| Crystal | Symmetry | System | Method | Remark | Result |
|---|---|---|---|---|---|
| a-HfO2 with 6.7 OH/nm² | - | etch step *Hf + *OH + HCl(g) → *Hf-Cl + H2O(g) (HCl turning OH into H2O), 1.19 nm² surface cell | ωB97M-V//r2SCAN+rVV10 | not checked against measurements; a barrierless path may exist; a higher saddle may lie on the way; a lower path may exist; one patch of a glass that a learned potential made; the saddle covers only a later part of the step; the saddle covers only part of the step | transition-state energy relative to the adsorbed products 0.15 eV |
| a-In–Ga–Zn–O with cation ratio In:Ga:Zn = 1:2:1 | - | Ga atom (neighbours O at 1.88, 1.89, 1.89, 1.92 and 2.24 Å; nearest metal Zn at 2.92 Å; 2.38 Å from the defect) at interstitial H (charge +1; as a hydroxyl; nearest metals Ga at 2.4 Å, Ga at 2.4 Å, Zn at 2.6 Å, Zn at 2.7 Å and In at 2.8 Å) | HSE06 ΔSCF on r2SCAN geometries | not checked against measurements; a learned potential made the glass; without the cell's charged background, about 0.2 eV higher per unit of positive charge | Ga 2p XPS binding energy shift vs. the mean over Ga atoms in the defect-free film 0.51 eV |
| Rh_4 adsorbed on TMS-functionalized α-cristobalite SiO2(101) (2.4 O-TMS and 2.4 OH groups per nm²) | - | lowest-energy isomer identified, without surface reaction | rev-vdW-DF2 | the same calculation in r2SCAN+rVV10 missed its lab check; may include a change of the surface itself; an atom lies within the surface; rests on an intact structure that is metastable against reacting with the surface | fragmentation energy, N → 2 + 2 atoms, both fragments adsorbed 2.62 eV |
| TaC | No. 225 | tensile axis ∥ [110], all other σ_ij = 0 | r2SCAN meta-GGA | past the first instability in r2SCAN | stiffness of the softest long-wavelength acoustic mode at a tensile strain of 10% 131.4 GPa; stiffness of the softest long-wavelength acoustic mode at a tensile strain of 12.5% 113.4 GPa; stiffness of the softest long-wavelength acoustic mode at a tensile strain of 20% 32.7 GPa; stiffness of the softest long-wavelength acoustic mode at a tensile strain of 30% -15.3 GPa |